Calculated properties

At the r2SCAN+rVV10 level, wurtzite Al0.75Sc0.25N:O with 6.25% anion-site substitution and 2.08% of cation sites vacant for charge compensation ((0001) film at +3% biaxial strain, one quasi-random Al35Sc12N45O3 cell) shows a mean Z* of Al normal to the c axis of 2.62 e, a mean transverse (Born) effective charge Z*T of Al for displacement and polarization along c of 2.78 e, a mean Z* of Sc normal to the c axis of 2.98 e, a mean transverse (Born) effective charge Z*T of Sc for displacement and polarization along c of 3.36 e, a mean Z* of N normal to the c axis of -2.69 e and a mean transverse (Born) effective charge Z*T of N for displacement and polarization along c of -2.86 e.